Computed values

Calculations on Ca2CoAl4Ge2 (I4/mmm) with r2SCAN yield a Co quadrupolar coupling constant CQ (absolute value) of 9.63 MHz, a highest Co NQR frequency of 2.06 MHz, an EFG Vzz (Al) of 2.95 ×10²¹ V/m², a quadrupole asymmetry parameter for aluminum of 0.83, an Al quadrupolar coupling constant CQ (absolute value) of 10.4 MHz and a highest Al NQR frequency of 2.84 MHz. With r2SCAN shifted to the HSE06 gap, we obtain for ordered Mg0.5Hg0.5S (Cm) an index of refraction along b at a wavelength of 589 nm of 2.31, a RI at 589 nm (vibration direction 31° from a) of 2.45 and a refractive index (589 nm, 55° from c) of 3.12. Calculations on the cesium americium chloride Cs2AmCl8 (C2/m) with r2SCAN+rVV10 shifted to the HSE06 gap yield an index of refraction at 38° to the b-axis for a wavelength of 589 nm of 1.85, a refractive index (589 nm, 38° from c) of 1.86 and a refractive index at 589 nm nearly normal to the bc plane of 2.23. Calculations on CuPS4 (C2/c) with r2SCAN+rVV10 yield a hole band mass in a direction inclined at 7° to [001] of 1.6 m0, an effective mass of holes in the b direction of 2.9 m0 and a hole effective mass at 7 degrees from the direction perpendicular to the bc plane of 9.0 m0.